Computed values

Within LDA, the (101) facet of VWSi$_4$ (space group P4/mmm) (8.8 Å thick film) is found to have an E$_{vac}$ − E$_F$ of 5.16 eV.

Within r2SCAN+SOC, the $\mathrm{Cu_{Au}}^{0}$ defect (next to 4 Au and 8 Cu) in Au$_3$Cu$_5$ (space group Cmmm) (32 atoms/cell) is found to have a near-Fermi-level density of states (DOS, window half-width ≈ 0.4 eV) of 0.273 states/eV per atom.

The (11-20) surface of RbCrF6 (space group R-3) (7.5 Å film) was studied in rMS-RPBEl, where its maximum spin magnetic moment on a single atom equals 0.965 μB.

The (110) facet of Ra$_2$YMoO$_6$ (space group Fm-3m) (6.0 Å thick film) was studied in GGA-PBEsol, where its E$_{vac}$ − E$_F$ equals 3.09 eV.